DFT results

Formula	Space group	Case	Functional	Remark	Result
intermetallic AuCuSn₂	P312, no. 149	-	DFT (LDA)	doubtful: it includes the strain energy of another functional's geometry	formation energy per atom -0.1 eV/atom
W2MoSi6	Immm	-	DFT-PBE	-	lattice constant a 3.225 angstrom; lattice constant b 7.868 angstrom; cell length c 9.682 angstrom; mass per unit volume 8.545 g/cm³; mean NN distance 2.608 angstrom; separation of the closest pair of atoms 2.597 angstrom
ordered W₀.₅Mo₀.₅Si₂	C2/m, no. 12	-	WC	doubtful: it includes the strain energy of another functional's geometry	formation energy per atom -0.5 eV/atom
tantalum tungsten oxide TaWO₄	Cmmm, no. 65	(010) surface plane, 3.6 Å film	DFT-PBE	-	work function φ 5.1 eV
TiSnSi₂O₈	Pm, no. 6	-	DFT-PBEsol	doubtful: it includes the strain energy of another functional's geometry	formation energy per atom -2.4 eV/atom
ZrCuSiAs	P4/nmm, no. 129	neutral v_Si center, 32-atom cell	DFT-PBEsol	-	near-Fermi-level density of states (DOS, window half-width ≈ 0.4 eV) 0.221 states/eV per atom
ordered In₀.₅Ga₀.₅S₀.₅Se₀.₅	P-6m2, no. 187	-	DFT (LDA)	-	theoretical maximum bandgap in the neighbourhood of the Fermi energy 0.597 eV; theoretical E_LUMO − E_HOMO 0.597 eV
CaF2-type CoSi₂(110) surface	-	7.5 Å film	DFT-PBE	-	near-Fermi-level density of states (DOS, window half-width ≈ 0.2 eV) 0.650 states/eV per atom
copper aluminum indium oxide Cu₃AlIn₂O₆	C2/m, no. 12	(010) surface plane, 9.5 Å film	DFT-PBEsol	-	γ_surf 1.1 J m-2
Zn8S6SeTe	Cm	-	SCAN	-	V/N 21 Å³/atom
CoAg2Cu	C2/m	(010) surface, 6.7 Å film	PW91	-	work function φ 4.1 eV
SnSi5Ge6	Pmm2	neutral Si vacancy (site 3 of 3), 24-atom cell	DFT-PBEsol	-	theoretical E_LUMO − E_HOMO 0.000 eV
titanium tin sulfide TiSn₃S₈	R-3m, no. 166	-	DFT-PBEsol	-	theoretical electronic band gap 0.4 eV
Ni3Sn3Bi	Cm	-	MACE-MPA-0 (machine-learned potential)	-	lowest zone-center optical phonon frequency (negative if imaginary) 77.88 1/cm
Ru2O3	C2/c	-	GFN1-xTB (tight binding)	-	bulk elastic modulus 155 GPa
intermetallic Au₂Ni₃Sn₂	C2/m, no. 12	-	AM05	-	near-Fermi-level density of states (DOS, window half-width ≈ 0.2 eV) 0.685 states/eV per atom